According to HSE06 hybrid DFT, an arsenic substitutional on tellurium (next to 4 Cd) in Cd2MgSeTe2 (P3m1, trigonal) (1-in-8 replacement) (remark: doubtful: a missing or small moment may come from starting with too little spin, or none) has a calculated widest DOS gap near the Fermi level EF of 1.438 eV, a calculated ε(lowest unoccupied) − ε(highest occupied) of 0.000 eV, a total magnetization of the cell of 0.000 Bohr magnetons and a maximum local spin moment of 0.000 Bohr magnetons.

According to GGA-PBEsol, a (111)-oriented film of elemental ruthenium (≈11 Å thick, Ru → Cu substitution at the outermost Ru sites) has an average nearest-neighbour interatomic distance of 2.617 Å, a geometric thickness (center to center of the outermost atoms) of 8.474 Å and a nearest-neighbour separation between a substitutional atom and the host film of 2.616 Å.

According to GGA-PBEsol, PtPdSTe (Pmm2, orthorhombic) has a ΔHf of -0.27 eV per atom.

At the GGA-PBE level, Fe substituting for Cu (12-fold site) in Cu2Sb (P4/nmm) (1 in 16) shows a cell length a of 4.035 Å, a c-axis length of 6.132 Å, an average distance from the dopant site to its 12 nearest neighbors of 2.712 Å and a ΔV/V (per-atom volumes) of -0.215 %.